InSbS3 in Pnma
functional: PBEsol, with HSE06's band energies
remark: not converged
hole mobility from full matrix elements, along the best axis: 25 cm²/(V s)

Cd3BeSe4 in I-42m, carriers: holes
functional: PBEsol, with HSE06's band energies
hole mobility from full matrix elements, along the best axis: 61 cm²/(V s)
hole mobility in the basal plane, where the crystal is tetragonal, trigonal or hexagonal: 61 cm²/(V s)
hole mobility along c, where the crystal is tetragonal, trigonal or hexagonal: 48 cm²/(V s)
weighted hole mobility, the mobility times the density-of-states mass to the power 3/2: 28 cm²/(V s)
momentum relaxation time of holes: 25 fs
size of the Seebeck coefficient with 10¹⁸ holes per cm³, by that model: 440 μV/K